At the r²SCAN+rVV10 level, the reaction Ge-Se + HBr → Ge-Br + H-Se of one molecule with one Ge-Se bond in GeSe2 with an amorphous structure (at one 2.36 Å bond picked as typical, with the attacked Ge bonded to 4 Se, and the leaving Se to 2 Ge at an angle of 102° to the bond, with the molecule beside it, before it reacts) (remark: a learned potential made the glass) shows a Bader charge of the attacked Ge of 0.97 e, a Bader charge of the leaving Se of -0.45 e, a Bader charge of the molecule's Br of -0.31 e and a Bader charge of the transferred H of 0.20 e.

According to r²SCAN molecular dynamics, one impact of a neutral 35 eV Ar atom on NH2- and NH-terminated a-Si3N4 (rearranged structure) (incident along the normal, aimed at a point 0.1 Å from the highest Si atom, on a line that passes 0.60 Å from H 0.7 Å above the top and 0.66 Å from N at the top, slab at 0 K, depths below the host's highest atom, negative above it) (remark: the total energy wasn't well conserved; one trajectory, not a mean; a learned potential made the glass) has a gain in potential energy (at 1 fs) of -0.01 eV, a gain in potential energy (at 6 fs) of 0.08 eV, a gain in potential energy (at 11 fs) of 1.05 eV, a gain in potential energy (at 16.1 fs) of 5.09 eV, a gain in potential energy (at 21.2 fs) of 10.07 eV and a gain in potential energy (at 22.6 fs) of 10.34 eV.

At the RPBE//rev-vdW-DF2 level, the surface reaction CH2NCH_ads → CHNCH_ads + H_ads on single-crystal Pt(111) shows an activation barrier from the adsorbed reactant of 0.84 eV.

According to PBEsol on rescaled r²SCAN geometries, the pair of substitutional Ge on the Si site and off-centre substitutional C on the Ni site in nickel monosilicide in Pnma (MnP type structure, 96-site supercell, 3.04 Å apart, on lattice sites 2.39 Å apart, sharing no host neighbours, C beside 4 Si and 1 Ni) (remark: not checked against measurements; may include binding to the vacancy beside C) has a binding energy (positive if they attract) of 0.154 eV.

According to ωB97M-V//ωB97X-D3(BJ), the gas-phase dissociation Pt(MeCp)Me2(NH2)⁻ (rearranged) → Pt(MeCp)Me2 + NH2⁻ (remark: not checked against measurements) has a dissociation energy at 0 K of 2.39 eV.

At the r2SCAN level, a Ga atom (bonded to 4 O and 1 H; to 4 O without the defect; 1.81 Å from the defect) at an O vacancy holding one H (charge +1; as H on metal; the missing O was bonded to 3 Ga; nearest metals Ga at 1.8 Å, Ga at 1.9 Å, Ga at 2.8 Å, Ga at 3.5 Å and Ga at 3.7 Å) in amorphous Ga-Zn oxide (Ga:Zn = 2:1) (remark: such values missed their lab check; a learned potential made the glass; includes a lasting rearrangement of the glass) shows a quadrupole coupling C_Q of ⁷¹Ga of -28.1 MHz and a field-gradient asymmetry η of 0.50.

At the ωB97M-V/SMD//B3LYP-D4 level, aqueous Si-Si bond oxidation by H2O2 with added HCl in the SiF3-SiH3 cluster used to model silicon (3 further explicit waters, etchant at 1 mol/L, its parts already together, multistep oxidation) (remark: this method missed its lab check) shows a gas-phase electronic part of the Gibbs energy barrier at 25 °C of 98.9 kJ/mol, a continuum solvation part of the Gibbs energy barrier at 25 °C of -81.8 kJ/mol, a zero-point part of the Gibbs energy barrier at 25 °C of -4.6 kJ/mol, a thermal enthalpy part of the Gibbs energy barrier at 25 °C of 0.6 kJ/mol and an entropic (-TΔS) part of the Gibbs energy barrier at 25 °C of 51.0 kJ/mol.

At the r²SCAN+rVV10 level, a single Re adatom on bare AlN(10-10) (remark: this method missed its lab check on metal adatoms; functionals disagree on its spin) shows an adsorption energy from the free atom (negative if bound) of -2.735 eV.